Simulation summary

Ti6NO in R-3, C substituting for O, 1 in 4
functional: GGA-PBEsol
D(E) averaged from about 0.4 eV below to about 0.4 eV above E_F: 0.764 states/eV per atom

trigonal NbWSi₃C₅ in P3m1, no. 156, neutral C-on-Si antisite defect (site 2 of 3), calculated in a cell of 40 atoms
functional: r²SCAN
D(E) averaged from about 0.4 eV below to about 0.4 eV above E_F: 0.291 states/eV per atom

ZrTe in P-6m2, Sc substituting for Zr, 1 in 18
functional: r²SCAN+SOC
D(E) averaged from about 0.4 eV below to about 0.4 eV above E_F: 0.297 states/eV per atom

Pt5S4Se6 in P3m1, Nb substituting for Pt (site 4 of 5), 20% Nb
functional: rVV10
D(E) averaged from about 0.4 eV below to about 0.4 eV above E_F: 0.295 states/eV per atom

orthorhombic Ti₄ZnN₂ in Cmcm, no. 63, neutral interstitial C atom, calculated in a cell of 42 atoms
functional: HISS
D(E) averaged from about 0.4 eV below to about 0.4 eV above E_F: 0.292 states/eV per atom

orthorhombic V₂Mo₂Ge₃Si₅ in Amm2, no. 38, substitutional W on the vanadium site (next to 3 Ge and 7 Si), substitution level 1/6
functional: r²SCAN
D(E) averaged from about 0.4 eV below to about 0.4 eV above E_F: 0.318 states/eV per atom

tetragonal Pd₂Ni₂GeSi in P4mm, no. 99, substitutional Co on the Ni site, substitution level 1/8
functional: GGA-PBEsol
D(E) averaged from about 0.4 eV below to about 0.4 eV above E_F: 0.198 states/eV per atom

hexagonal Hf₃PdNi₂Al₃ in P6̄2m, no. 189, substitutional Co on the Ni site, Co doping level: 16.7%
functional: HSE
D(E) averaged from about 0.4 eV below to about 0.4 eV above E_F: 0.275 states/eV per atom

orthorhombic MgRuNiGa in Pmmm, no. 47, neutral interstitial H atom, calculated in a cell of 32 atoms
functional: HSEsol
D(E) averaged from about 0.4 eV below to about 0.4 eV above E_F: 0.241 states/eV per atom

tetragonal LaMnSiN in P4/nmm, no. 129, neutral interstitial B atom, calculated in a cell of 32 atoms
functional: LDA
D(E) averaged from about 0.4 eV below to about 0.4 eV above E_F: 0.538 states/eV per atom
spin polarisation of the electronic states near the Fermi level: 20.37 %
net μ_spin per cell: 9.127 μB
maximum spin magnetic moment on a single atom: 1.473 μB

Y2Pt3AlSi4 in P-4m2, neutral Pt-on-Y antisite, 30-atom cell
functional: r²SCAN
D(E) averaged from about 0.4 eV below to about 0.4 eV above E_F: 0.291 states/eV per atom

rhombohedral Sc₂Co₃Pt in R3̄m, no. 166, neutral interstitial O atom, calculated in a cell of 24 atoms
functional: r²SCAN
D(E) averaged from about 0.4 eV below to about 0.4 eV above E_F: 0.576 states/eV per atom
spin polarisation of the electronic states near the Fermi level: -36.17 %
net μ_spin per cell: 13.86 μB
maximum spin magnetic moment on a single atom: 1.681 μB

ZrCoPt2 in P4/mmm, Ir substituting for Pt, 1 in 16
functional: r²SCAN+rVV10
D(E) averaged from about 0.4 eV below to about 0.4 eV above E_F: 0.367 states/eV per atom
spin polarisation of the electronic states near the Fermi level: -60.42 %
net μ_spin per cell: 8.168 μB
maximum spin magnetic moment on a single atom: 1.375 μB

trigonal TaMo₄CN₄ in P3m1, no. 156, neutral Ta-on-Mo antisite defect (site 1 of 4), calculated in a cell of 40 atoms
functional: WC
D(E) averaged from about 0.4 eV below to about 0.4 eV above E_F: 0.382 states/eV per atom

hexagonal W₂TiMoTe₈ in P6̄m2, no. 187, neutral Ti-on-W antisite defect, calculated in a cell of 36 atoms
functional: HSE
D(E) averaged from about 0.4 eV below to about 0.4 eV above E_F: 0.230 states/eV per atom

tetragonal CoNi₂Sb in P4/mmm, no. 123, neutral interstitial C atom, calculated in a cell of 32 atoms
functional: LDA
D(E) averaged from about 0.4 eV below to about 0.4 eV above E_F: 0.821 states/eV per atom

PdTe2 in P-3m1, Sb substituting for Pd, 1 in 9
functional: r²SCAN
remark: doubtful
D(E) averaged from about 0.4 eV below to about 0.4 eV above E_F: 0.445 states/eV per atom

monoclinic TaSn₃SSe₇ in Pm, no. 6, neutral vacant Se site (site 3 of 7), calculated in a cell of 24 atoms
functional: HSE06+D3(BJ)
D(E) averaged from about 0.4 eV below to about 0.4 eV above E_F: 0.229 states/eV per atom

tetragonal Ti₂CrCN₂ in I4mm, no. 107
functional: GGA-PBEsol
remark: not the ground state
D(E) averaged from about 0.4 eV below to about 0.4 eV above E_F: 0.398 states/eV per atom
spin polarisation of the electronic states near the Fermi level: 15.55 %
Voigt–Reuss–Hill shear modulus: 191.7 GPa
polycrystalline Young's modulus (Hill): 467.5 GPa
elastic tensor component C11: 529.1 GPa
elastic tensor component C12: 174.5 GPa

hexagonal Mg₁₄NiSn in P6̄m2, no. 187
functional: rMS-RPBEl
D(E) averaged from about 0.4 eV below to about 0.4 eV above E_F: 0.362 states/eV per atom

tetragonal Y₄Au₃Zn in P4/mmm, no. 123, substitutional Ni on the Zn site, substitution level 1/4
functional: HSE
D(E) averaged from about 0.4 eV below to about 0.4 eV above E_F: 0.477 states/eV per atom

D019 Ni₃In, substitutional Pt on the Ni site, substitution level 1/18
functional: HISS
remark: doubtful: the cells may differ in a second way, such as a distortion that only some of them made, so their differences needn't come from the stated change
D(E) averaged from about 0.4 eV below to about 0.4 eV above E_F: 0.218 states/eV per atom
spin polarisation of the electronic states near the Fermi level: 8.04 %
net μ_spin per cell: 14.02 μB
maximum spin magnetic moment on a single atom: 0.927 μB

tetragonal Ti₈HfVGe₆ in I4̄2m, no. 121
functional: r²SCAN
D(E) averaged from about 0.4 eV below to about 0.4 eV above E_F: 0.784 states/eV per atom
mixing energy relative to Ti₄VGe₃ and Ti₄HfGe₃ in the I4/mcm structure: -0.513 meV/atom

gamma-MoC in P-6m2, Zn substituting for Mo, 1 in 18
functional: GGA-PBEsol
D(E) averaged from about 0.4 eV below to about 0.4 eV above E_F: 0.295 states/eV per atom